{"formula": "Sc₂C₃N₆", "sg": "R32", "xc": "DFT-HSE06", "cell volume per atom [A^3/atom]": 13.7}
{"formula": "VPt₄ (110)", "sg": "I4/m", "case": "4.3 Å film", "xc": "DFT-PBEsol", "electron work function [eV]": 5.47}
{"formula": "LaPdSn₂ (001)", "sg": "Cmcm", "case": "6.9 Å film", "xc": "DFT-HSE06", "remark": "doubtful: it includes the strain energy of another functional's geometry", "surface energy γ [J m-2]": 0.94}
{"formula": "BaPtIn3", "sg": "P4/nmm", "xc": "HSE12s", "remark": "doubtful", "DOS near EF (about ±0.2 eV) [states/eV per atom]": 0.490}
{"formula": "MgCd₂Te₃", "sg": "Cc", "xc": "r2SCAN+SOC", "remark": "doubtful: it includes the strain energy of another functional's geometry", "ΔHf [eV atom⁻¹]": -0.72}
{"formula": "Y₂Sc₂CSb₂", "sg": "I4/mmm", "xc": "DFT-PBEsol", "DOS near EF (about ±0.4 eV) [states/eV per atom]": 0.702}
{"formula": "Ir₃Si₂", "sg": "P3̄m1", "xc": "DFT-HSE06", "DOS near EF (about ±0.4 eV) [states/eV per atom]": 0.155}
{"formula": "Sc₄IrCoNi₂", "sg": "R3̄m", "xc": "DFT-r2SCAN", "unit-cell parameter a [Å]": 4.462, "unit-cell parameter c [Å]": 21.85}
{"formula": "MgPSe₃", "case": "S-for-Se substitution in a sheet, 1 in 24", "xc": "DFT (LDA)", "CBM depth below vacuum [eV]": 4.02}
{"formula": "ZnInF₅", "sg": "C2/c", "case": "neutral In vacancy, 28-atom cell, from the pure elements", "xc": "DFT-HSE06", "remark": "doubtful: it includes the strain energy of another functional's geometry", "formation energy [eV]": 14.21}
{"formula": "Li₂CdSiTe₃Se", "sg": "Cm", "xc": "DFT-PBEsol", "remark": "doubtful", "hole conductivity effective mass (directional harmonic mean) [m_0]": 0.770}
{"formula": "Pd₅BiAs", "sg": "P4/mmm", "case": "neutral Bi antisite on the Pd site (11-fold site), 28-atom cell", "xc": "DFT-r2SCAN", "maximum atomic displacement in the host lattice [Å]": 0.271}